With DFT-r2SCAN, we obtain for tetragonal ordered Ta2.5Nb0.5Sb [P-4m2, no. 115] (+2% equibiaxial strain in (001)) a lattice constant a of 5.386 Å, a lattice constant c of 5.211 Å, a density of 13.63 g/cm³, a mean distance to the nearest neighbour of 2.724 Å, a shortest distance from Sb to its first shell of neighbours of 2.936 Å and a longest distance from Sb to its first shell of neighbours of 3.007 Å.
Calculations on tetragonal ordered InP0.5As0.5 [P-4m2, no. 115] (applied [001]–[100] shear of +2.25%) with DFT-r2SCAN yield an energy relative to the unstrained cell of 1.788 meV/atom and a shear stress of 0.947 GPa.
Calculations on orthorhombic Pd4Pt2GeSi2 [Amm2, no. 38] (-0.8% [001] uniaxial strain) with SevenNet-l3i5 (machine-learned potential) yield a volume of 15.0 Å³/atom.
With DFT (LDA), we obtain for monoclinic AlGa2P3 [Cm, no. 8] (ordered Cm structure with 39% unlike-atom pairs) a volume of 19.7 Å³/atom.
Calculations on hexagonal TiMnN2 [P63/mmc, no. 194] with DFT-PBEsol (remark: not the ground state) yield a density of states within about 0.2 eV of the Fermi level of 0.716 states/eV per atom, a spin polarisation near the Fermi level of 9.21 % and a largest spin moment on one atom of 2.175 μB.
With DFT-PBEsol, we obtain for trigonal Ga2BAl3N6 [P31m, no. 157] (-2% equibiaxial strain in (0001)) a strain normal to the (0001) plane of 0.990 %.
Calculations on tetragonal Ti2CO2 [I4/mmm, no. 139] with rVV10 yield an energy of formation of -1.28 eV/atom.
With DFT-r2SCAN, we obtain for cubic InAgLi2 [F-43m, no. 216] a density of states within about 0.2 eV of the Fermi level of 0.309 states/eV per atom, a mean Fermi velocity of 10.82 10⁵ m/s, a shear modulus (Hill average) of 21.45 GPa, a Young's modulus (Hill average) of 56.10 GPa, an elastic constant C11 of 59.43 GPa and an elastic constant C12 of 43.19 GPa.
Calculations on cubic FeCo [Pm-3m, no. 221] with WC yield a density of states within about 0.2 eV of the Fermi level of 0.757 states/eV per atom, a spin polarisation near the Fermi level of -64.03 % and a largest spin moment on one atom of 2.706 μB. As measured, it has an ordered moment of 2.9 μB (for Fe, ordered alloy, neutron diffraction and magnetometer).
Calculations on MgZn5STe5 [P3m1] (on the lattice of CdZn5STe5) with DFT-r2SCAN yield an elastic constant C33 of 98.35 GPa, an elastic constant C44 of 17.51 GPa, a Poisson's ratio (Hill average) of 0.303, a longitudinal speed of sound in a polycrystal of 3.892 km/s, a transverse speed of sound in a polycrystal of 2.067 km/s and an elastic Debye temperature of 226.3 K.
With DFT-r2SCAN, we obtain for cubic SnLa3 [Pm-3m, no. 221] (remark: doubtful) a mean Fermi velocity of 3.406 10⁵ m/s.
Calculations on cubic Pt3Pd [Pm-3m, no. 221] with DFT-PBEsol yield an elastic constant C44 of 91.57 GPa, a Poisson's ratio (Hill average) of 0.378, a longitudinal speed of sound in a polycrystal of 4.343 km/s, a transverse speed of sound in a polycrystal of 1.922 km/s and an elastic Debye temperature of 262.6 K.
Calculations on tetragonal Al2BiLaO6 [P42/mcm, no. 132] with MACE-MPA-0 (machine-learned potential) yield an energy of formation of -2.82 eV/atom.
Calculations on rhombohedral SnMg2GeO6 [R3, no. 146] with DFT-PBE yield a density of 5.226 g/cm³, a mean distance to the nearest neighbour of 1.976 Å, a lattice constant a of 5.180 Å, a lattice constant c of 13.79 Å and a mean distance from the Mg site to its 3 nearest neighbours of 2.049 Å.
Calculations on tetragonal ZnMg3S2Se2 [I4/mmm, no. 139] (+2.25% [100] uniaxial strain) with HSE06@PBE yield a calculated smallest direct gap of 1.934 eV.
With PBE0, we obtain for Pb2HfTiO6 [P4/mmm] (at 15 GPa) a calculated band gap of 3.48 eV.